Computed values

[r2SCAN] ordered CoNiAs0.25P0.75 (I4mm, #107): lattice constant a = 4.919 Å, lattice constant c = 11.17 Å, density = 7.842 g/cm³, mean distance to the nearest neighbour = 2.173 Å, shortest distance from As to its first shell of neighbours = 2.213 Å, longest distance from As to its first shell of neighbours = 2.541 Å
[r2SCAN] ordered BaTe0.5SeS0.5 (P1, #1): volume = 34.6 Å³/atom